{"formula": "Li₂CaAg₃", "sg": "P3̄m1, #164", "xc": "DFT (LDA)", "remark": "doubtful: the cell and its end members may not have kept one structure", "energy of mixing from LiAg and CaAg in the Pm-3m structure [meV/atom]": 42.06}
{"formula": "Cd₂MgZn₃O₆", "sg": "P1, #1", "xc": "MACE-MPA-0 (machine-learned potential)", "transverse speed of sound in a polycrystal [km/s]": 2.368, "elastic Debye temperature [K]": 331.4}
{"formula": "WMoSe3S", "sg": "P3m1", "case": "Bi substituting for S, 25% Bi", "xc": "GFN1-xTB (tight binding)", "calculated widest gap near the Fermi level [eV]": 0.535, "calculated gap between filled and empty levels [eV]": 0.000}
{"formula": "PtNi3", "sg": "Cmmm", "case": "Cu substituting for Ni (next to 8 Ni and 4 Pt), 16.7% Cu", "xc": "AM05", "density of states within about 0.4 eV of the Fermi level [states/eV per atom]": 1.446, "spin polarisation near the Fermi level [%]": -46.63, "largest spin moment on one atom [μB]": 0.706}
{"formula": "FeOCl-type titanium nitride bromide", "case": "nanosheet, 1 layer", "xc": "DFT-HSE06", "calculated band gap [eV]": 1.6}
{"formula": "ordered Ge₀.₉Si₀.₁", "sg": "I4̄m2, #119", "case": "Al at the Ge position (site 2 of 5), 1 in 27", "xc": "DFT (LDA)", "remark": "doubtful: it includes the strain energy of another functional's geometry", "substitution energy [eV]": 0.4}
{"formula": "Al₄SnSiO₁₀", "sg": "Amm2, #38", "xc": "DFT-PBEsol", "remark": "doubtful", "hole mass (harmonic mean over directions) [m_e]": 2.323}
{"formula": "zinc metastannate", "sg": "R3c, #161", "case": "Ta at the Sn position, 1 in 8", "xc": "PET-OMat-S (machine-learned potential)", "substitution energy [eV]": -3.9}
{"formula": "Na₂AlGaSi₄O₁₂", "sg": "C2, #5", "xc": "DFT-PBE", "energy of mixing from NaAlSi2O6 and NaGaSi2O6 in the C2/c structure [meV/atom]": 0.327}
{"formula": "AgGaTe2", "sg": "I-42d", "case": "Cd substituting for Ga, 1 in 8", "xc": "PET-OMat-S+D3(BJ) (machine-learned potential)", "substitution energy [eV]": 0.3}
{"formula": "scandium aluminate", "sg": "R32, #155", "case": "neutral missing Al atom, 40-atom cell", "xc": "DFT-r2SCAN", "net spin moment of the cell [μB]": 3, "largest spin moment on one atom [μB]": 0.591}
{"formula": "Ca₃CdO₄", "sg": "P4/mmm, #123", "case": "(110) surface plane, 7.1 Å film", "xc": "DFT-PBE", "electron affinity [eV]": 1.7}
{"formula": "Ge2SiP3", "sg": "Cm", "case": "sheet, 2 layers", "xc": "PBE+D3(BJ)", "mean distance to the nearest neighbour [Å]": 2.319, "height between the outermost atoms [Å]": 11.17, "mean spacing of the layers [Å]": 6.277}
{"formula": "LiNbO3-type lithium tantalate", "case": "(112̄0) surface plane, 7.8 Å film", "xc": "MACE-MPA-0 (machine-learned potential)", "surface energy [J/m2]": 1.2}
{"formula": "Cd5S2Se2Te", "sg": "I-4m2", "xc": "SevenNet-0 (machine-learned potential)", "shear modulus (Hill average) [GPa]": 12.54, "Young's modulus (Hill average) [GPa]": 34.32, "elastic constant C11 [GPa]": 63.03, "elastic constant C12 [GPa]": 27.84, "elastic constant C13 [GPa]": 38.52, "elastic constant C33 [GPa]": 55.98}
{"formula": "thortveitite-type manganese pyrovanadate", "xc": "PBEsol0", "remark": "not the ground state", "net moment [μB/atom]": 0.9}
{"formula": "MnP₂SnS₆", "case": "nanosheet", "xc": "DFT (LDA)", "net moment [μB/atom]": 0.5}
{"formula": "Ca3NbO4", "sg": "Pm-3m", "case": "Mg substituting for Ca, 1 in 12", "xc": "DFT-PBE", "remark": "doubtful: it includes the strain energy of another functional's geometry", "substitution energy [eV]": 1.1}
{"formula": "beta-germanium nitride", "case": "(0001) surface plane, 4.7 Å film", "xc": "PBE+D3", "remark": "doubtful: it includes the strain energy of another functional's geometry", "surface energy [J/m2]": 2.1}
{"formula": "Pt3CuAl4", "sg": "R3", "xc": "revPBE", "remark": "doubtful: the average over energy may be far from the value at the Fermi level itself, and can even change the other way", "density of states within about 0.4 eV of the Fermi level [states/eV per atom]": 0.215}
{"formula": "BaFe₂PAs", "sg": "I4mm, #107", "case": "(100) surface plane, 5.8 Å film", "xc": "DFT-PBE", "remark": "doubtful", "surface energy [J/m2]": 1.4}
{"formula": "Re₃MoO₁₂", "sg": "P4/mmm, #123", "case": "N at the O position (site 4 of 4), 1 in 24", "xc": "DFT-r2SCAN", "lattice constant a [Å]": 5.331, "lattice constant c [Å]": 7.508, "mean distance from the doped site to its 2 nearest neighbours [Å]": 1.881, "change in volume per atom [%]": 0.655}
{"formula": "PbP₆", "sg": "P1̄, #2", "xc": "rev-vdW-DF2", "density of states within about 0.4 eV of the Fermi level [states/eV per atom]": 0.326}
{"formula": "Cd₂ZnSeTe₂", "sg": "P3m1, #156", "case": "(112̄0) surface plane, 6.6 Å film", "xc": "DFT-PBEsol", "electron affinity [eV]": 3.9}
{"formula": "double perovskite Ba₂NaOsO₆", "case": "Cs at the Ba position, 1 in 8", "xc": "DFT-HSE06", "remark": "doubtful", "net spin moment of the cell [μB]": 3}
{"formula": "TiNi₅BSi₂", "sg": "Amm2, #38", "xc": "DFT-PBEsol", "volume [Å³/atom]": 11}
{"formula": "Pb4SnSeTeS3", "sg": "Imm2", "xc": "DFT-PBE", "volume [Å³/atom]": 29}
{"formula": "BeCdSSe", "sg": "R3m", "case": "(11-20) surface, 3.9 Å film", "xc": "PBE0@PBE", "electron affinity [eV]": 2.8}
{"formula": "TiTaAl₄", "sg": "Amm2, #38", "xc": "DFT-PBE", "density of states within about 0.2 eV of the Fermi level [states/eV per atom]": 0.416}
{"formula": "HfTaTe₄", "sg": "P2/m, #10", "case": "nanosheet, 1 layer", "xc": "r²SCAN+D3(BJ)", "cleavage energy [J/m2]": 0.4}
{"formula": "zincblende zinc sulfide", "sg": "F4̄3m, #216", "case": "P at the S position, 1 in 16", "xc": "DFT (LDA)", "remark": "doubtful", "substitution energy [eV]": 2.6}
{"formula": "ScPb2TaO6", "sg": "Amm2", "case": "neutral O interstitial, 30-atom cell, from the pure elements", "xc": "DFT-PBE", "remark": "doubtful: it includes the strain energy of another functional's geometry", "defect formation energy [eV]": 1.0}